Simulation summary

* Ce2CoFe3P4 (C222, no. 21): r²SCAN (remark: doubtful: the cell and its end members may not have kept one structure) energy of mixing from CeFe2P2 and CeCo2P2 in the I4/mmm structure 8.872 meV/atom